Simulation summary

tetragonal Ca₂Cd₃ (P4/mbm) was studied in DFT-PBE, where its volume equals 28 Å³/atom.
tetragonal Pd₄S (P4̄2₁c) was studied in r²SCAN+rVV10, where its net magnetic moment equals 0.0 μB/atom.
GaSb was studied in r²SCAN+rVV10, where its theoretical Kane energy of the transition across the least direct gap equals 18.60 eV.
Within DFT-PBEsol, YbBiSb (Cmcm) is found to have a phonon-limited resistivity at 300 K of 22 μΩ cm.
BaPo (Fm-3m) was studied in r²SCAN+rVV10, where its formation energy equals -1.9 eV/atom.
orthorhombic BaSbO₂Cl (Cmcm) was studied in HSE06+D3, where its net magnetic moment equals 0.0 μB/atom.
trigonal Ca₂GaSiC₆ (P3m1) was studied in DFT-r2SCAN, where its formation energy equals -0.2 eV/atom.
monoclinic AgAuCl₄ (C2/c) was studied in DFT-HSE06, where its theoretical least direct gap equals 1.72 eV.
hexagonal Zr₃Ti₃WSb₂ (P6̄2m) was studied in DFT-r2SCAN, where its volume equals 20 Å³/atom.
Within DD-RSH-CAM with spin-orbit coupling, HfOS (P213) is found to have a theoretical band gap of 4.2 eV.
rhombohedral NaPS₃ (R3c) was studied in DFT-r2SCAN, where its density equals 1.93 g/cm³, its energy above competing phases equals 69 meV/atom and its cohesive energy equals 3.29 eV/atom.
cubic Ca₂MnH₆ (Fm3̄m) was studied in DFT-r2SCAN, where its net magnetic moment equals 0.0 μB/atom.